Calculated properties

At the BEEF-vdW level, Sr₂MnReO₆ (Fm3̄m, cubic) (at 16 GPa) (remark: doubtful) shows a magnetic moment of 0.10 μ_B/atom. When Sr2MnReO6 (double perovskite, P21/c) at ambient pressure is measured, the saturation moment per atom is 0.28 μB (4.2 K, at 5 T).